Computed values

TS1 for Zr-O cleavage of Zr(OH)3-OZr(OH)3 (ZrO2 cluster model) by aqueous Cl⁻, 3 further explicit waters, etchant at 1 mol/L, a path on which the metal first binds the new group; at this point: Zr-Cl forms by ωB97M-V/SMD//B3LYP-D4 -> Wiberg bond index (WBI) for the incipient Zr–Cl bond 0.19